DFT results

Crystal, Space group, Method, Maximum plasma frequency [eV], Ratio of the largest to the intermediate principal plasma frequency
monoclinic Sr2ZnGeN, "P2_1/m, #11", r2SCAN+rVV10, 4.07, 4.7
hexagonal Cs2Tc3Ge3, "P-6m2, #187", r2SCAN+rVV10, 3.31, 6.4
orthorhombic NaLaRhH6, "Pmmm, #47", r2SCAN+rVV10, 5.48, 4.2
NiBi6Br, Cm, r2SCAN+rVV10, 3.60, 3.3
Y4CI5, C2/m, r2SCAN+rVV10, 2.54, 2.3
monoclinic Pd3Bi2S2, "C2/m, #12", r2SCAN+rVV10, 4.12, 1.1
AlB2-type ThAl2, -, r2SCAN+rVV10, 2.20, 1.0
tetragonal RbZr4S8, "I4/m, #87", r2SCAN+rVV10, 2.85, 3.4
orthorhombic Y3Ru2Ge3, "Cmcm, #63", r2SCAN+rVV10, 2.78, 1.5
hexagonal YRh3B2, "P6/mmm, #191", r2SCAN+rVV10, 7.54, 2.6